## InTi4N5 (space group C2/m, monoclinic)
DFT-r2SCAN results
average volume per atom: 11.3 Å^3/atom

## La3GaO6 (space group Cmc21)
DFT-HSE06 results
average volume per atom: 15.7 Å^3/atom